{"compound": "Cd2SSe", "space_group": "No. 122", "method": "r2SCAN meta-GGA", "energy relative to the P-4m2 structure [meV/atom]": -2.96}